compound & system & theory & remark & result \\
\hline
initially bare 4H-SiC(112̄0) after adsorption of 3.7 S per nm² & 1.07 nm² surface cell & HSE06//r²SCAN+rVV10 & r2SCAN+rVV10 missed its lab check on level shifts & valence band maximum of the slab's upper half relative to vacuum -5.95 eV; local LUMO energy in the slab's upper half (vacuum level as zero) -3.69 eV \\
a rearranged form of fluorinated α-Al2O3(1-102), with terminal F and bridging F, after replacing 0.8 O per nm² by 2 F each & 1.22 nm² cell & HSE06//r²SCAN+rVV10 & a rebuilt layer, which a real surface needn't reach & valence band maximum of the slab's upper half relative to vacuum -10.12 eV; local LUMO energy in the slab's upper half (vacuum level as zero) -2.88 eV \\
HCl-modified α-MoO₃(010) (10.8 molecules/nm² adsorbed on the bare surface) & 1.29 nm² surface cell & r²SCAN+rVV10 & a rebuilt layer, which a real surface needn't reach; the slab may be too thin & valence band maximum of the slab's upper half relative to vacuum -7.90 eV; local LUMO energy in the slab's upper half (vacuum level as zero) -6.49 eV \\
amorphous Si2N2O with 1.7 NH2, 3.4 OH and 3.4 NH per nm², after adsorbing 6.8 HF per nm² & 1.18 nm² cell & HSE06//r²SCAN+rVV10 & a rebuilt layer, which a real surface needn't reach; one patch of a glass that a learned potential made; the starting surface has a lower form & valence band maximum of the slab's upper half relative to vacuum -6.72 eV; local LUMO energy in the slab's upper half (vacuum level as zero) -1.03 eV \\
HCl-dosed hydroxylated m-ZrO₂(001), 7.5 bridging OH/nm² before dosing and 1.9 HCl/nm² adsorbed & 1.07 nm² surface cell & HSE06//r²SCAN+rVV10 & - & valence band maximum of the slab's upper half relative to vacuum -7.91 eV; local LUMO energy in the slab's upper half (vacuum level as zero) -2.94 eV \\
HBr/hexagonal La₂O₃(0001) at 1.7 HBr nm⁻², from the clean surface & 1.20 nm² surface cell & r²SCAN+rVV10 & - & valence band maximum of the slab's upper half relative to vacuum -6.17 eV; local LUMO energy in the slab's upper half (vacuum level as zero) -2.03 eV \\
F adsorbed on clean GaN(101̄0), coverage 8.1 nm⁻² & 0.99 nm² surface cell & HSE06//r²SCAN+rVV10 & a rebuilt layer, which a real surface needn't reach & valence band maximum of the slab's upper half relative to vacuum -7.87 eV; local LUMO energy in the slab's upper half (vacuum level as zero) -4.31 eV \\
F-containing a-HfO₂ with 5.0 HF/nm² adsorbed (rearranged structure) & 1.20 nm² surface cell & r²SCAN+rVV10 & a rebuilt layer, which a real surface needn't reach; one patch of a glass that a learned potential made & valence band maximum of the slab's upper half relative to vacuum -7.43 eV \\
fluorinated anatase TiO2(101), with 5.2 terminal F and 5.2 bridging F per nm² & 1.16 nm² surface cell & r²SCAN+rVV10 & - & valence band maximum of the slab's upper half relative to vacuum -9.61 eV; local LUMO energy in the slab's upper half (vacuum level as zero) -6.77 eV \\
initially bare diamond(100), with symmetric dimers (2×1), after adsorbing 4.0 HF per nm² & 1.01 nm² surface cell & HSE06//r²SCAN+rVV10 & r2SCAN+rVV10 missed its lab check on level shifts; r2SCAN+rVV10's magnetism here may be an artefact & valence band maximum of the slab's upper half relative to vacuum -6.83 eV; local LUMO energy in the slab's upper half (vacuum level as zero) -3.37 eV \\
α-quartz SiO2(10-10) with 7.6 vicinal silanols per nm², after replacing 0.8 OH per nm² by Cl & 1.31 nm² cell & HSE06//r²SCAN+rVV10 & - & valence band maximum of the slab's upper half relative to vacuum -9.19 eV; local LUMO energy in the slab's upper half (vacuum level as zero) -1.44 eV \\
initially bare GaAs(110) surface at HBr coverage of 8.9 nm⁻² & 1.35 nm² surface cell & HSE06//r²SCAN+rVV10 & a rebuilt layer, which a real surface needn't reach; r2SCAN+rVV10 missed its lab check on level shifts & valence band maximum of the slab's upper half relative to vacuum -5.66 eV; local LUMO energy in the slab's upper half (vacuum level as zero) -3.70 eV \\